Calculated properties

| Formula | Symmetry | Method | Onset energy of fast electron-initiated impact ionization (G0W0) [eV] | Calculated G₀W₀ bandgap Eg entering the impact ionisation rates [eV] | G0W0 onset of fast hole-initiated impact ionisation [eV] | Electron lifetime τ(Ec + 15 eV) from G_0W_0 [fs] |
|---|---|---|---|---|---|---|
| monoclinic Bi₂HfO₄S | No. 14 | G0W0@r²SCAN | 8.7 | 2.13 | 5.7 | 0.87 |
| Na2AgPO4 | Pmn21 | G0W0@r²SCAN | 11.0 | 4.96 | 18.9 | 2.91 |
| hexagonal ZrBr₂ (zirconium bromide) | No. 194 | G0W0@r²SCAN | 3.3 | 1.22 | 5.6 | 0.51 |
| monoclinic HgGeS | No. 11 | G0W0@r²SCAN | 4.2 | 0.85 | 3.8 | 0.48 |